DFT results

| Crystal | Space group | System | Functional | Average volume per atom [Å^3/atom] |
|---|---|---|---|---|
| InGa2N3 | Cm | -3% biaxial strain in the (001) plane | GGA-PBEsol | 12 |